DFT results

rhombohedral SnGeSi₁₂ in R3m, Si_{Sn} (q = 0) center, 56-atom cell, from the pure elements by AM05 (remark: doubtful: it includes the strain energy of another functional's geometry) => formation energy -0.67 eV
CdZn7O8 in Pmm2, neutral Zn vacancy (site 4 of 4), 32-atom cell, from the pure elements by r2SCAN => formation energy 6.14 eV
TaNbMo2C2 in P3m1, neutral C vacancy (next to 3 Mo and 3 Nb), 24-atom cell, from the pure elements by HSE06 (remark: doubtful: it includes the strain energy of another functional's geometry) => formation energy 2.71 eV
tetragonal ZrRh₂Cu in P4/mmm, V_{Rh} (q = 0) center, 32-atom cell, from the pure elements by SOGGA (remark: doubtful: it includes the strain energy of another functional's geometry) => formation energy 2.02 eV
monoclinic MgCd₂Zn₄S₇ in Cm, V_{S} (q = 0) center (site 3 of 7), 28-atom cell, from the pure elements by WC (remark: doubtful: it includes the strain energy of another functional's geometry) => formation energy 3.62 eV
orthorhombic Sr₇Pd₂Ag₂ in Imm2, V_{Ag} (q = 0) center (8-fold site), 33-atom cell, from the pure elements by HSE06 (remark: doubtful: it includes the strain energy of another functional's geometry) => formation energy 0.63 eV
rhombohedral H₃SBr in R3m, V_{S} (q = 0) center, 35-atom cell, from the pure elements by r2SCAN+D3(BJ) => formation energy 1.34 eV
trigonal ordered In₀.₂₅Ga₀.₅Al₀.₂₅Se in P3m1, Ga_{In} (q = 0) center (next to 1 Ga and 3 Se), 48-atom cell, from the pure elements by HSE06+D3(BJ) (remark: doubtful: it includes the strain energy of another functional's geometry) => formation energy -0.25 eV
monoclinic Mn₆N in C2/m, Mn_{N} (q = 0) center, 28-atom cell, Mn-rich by HSE06 (remark: doubtful: it includes the strain energy of another functional's geometry) => formation energy 16.45 eV
orthorhombic GaAlBAs₃ in Imm2, V_{As} (q = 0) center (next to 2 Al and 2 Ga), 54-atom cell, from the pure elements by PBEsol (remark: doubtful) => formation energy 1.83 eV
monoclinic LuAg₄ in C2/m, Lu_{Ag} (q = 0) center, 30-atom cell, Ag-rich by r2SCAN => formation energy 1.67 eV
monoclinic NiAgS₄ in P2/c, V_{S} (q = 0) center (site 2 of 2), 24-atom cell, from the pure elements by r2SCAN => formation energy 0.76 eV
orthorhombic Ta₂NbMoB₄ in Amm2, Heᵢ (q = 0) center, 24-atom cell, from the pure elements by PBEsol => formation energy 5.89 eV
Al7P6As in Imm2, neutral P vacancy (site 1 of 3), 28-atom cell, from the pure elements by SevenNet-0 (machine-learned potential) => formation energy 3.69 eV
monoclinic La₆SiP₂Se₃ in C2/m, V_{P} (q = 0) center, 36-atom cell, from the pure elements by r2SCAN => formation energy 4.44 eV
cubic W₃Ge in Pm3̄n, V_{W} (q = 0) center, 32-atom cell, W-rich by PET-OMat-S (machine-learned potential) => formation energy 1.28 eV